Simulation summary

With ωB97M-V//ωB97X-D3(BJ), we obtain for the gas-phase dissociation WCl5(OEt)⁺ → WCl4(OEt) + Cl⁺ (remark: not checked against measurements; the ion is at best metastable) an E_diss at 0 K of 5.39 eV.
With HSE06 (partly with r2SCAN force constants) + T-matrix and Boltzmann transport, we obtain for the Mg_Sn defect in rutile SnO2 (space group P42/mnm) (q = -2, defect density 1×10²⁰ cm⁻³, without phonon-carrier scattering, orientational average) (remark: the same calculation in r2SCAN missed its lab check on dopants that give free carriers; the defect's scattering is probably a little low) a phonon thermal conductivity at 300 K with mean free paths limited to 20 nm by boundary scattering of 10.6 W/mK, a phonon thermal conductivity at 300 K with mean free paths limited to 100 nm by boundary scattering of 19.1 W/mK and a phonon thermal conductivity at 300 K with mean free paths limited to 1000 nm by boundary scattering of 29.7 W/mK.
With r2SCAN+rVV10, we obtain for trisilylamine adsorbed on a free monolayer of h-BN (coverage 0.74 per nm², intact) an E_def(surface) of 0.00 eV, a deformation energy of the adsorbate of 0.05 eV, an interaction energy of the deformed adsorbate and surface of -0.53 eV and a change in nonlocal dispersion energy on adsorption of -0.32 eV.
Calculations on the S_Ni defect in NiAl (space group Pm-3m) with PBEsol + defect scattering theory (remark: not checked against measurements) yield a dρ_0/dc (c → 0) of 12.6 μΩ cm per at.%.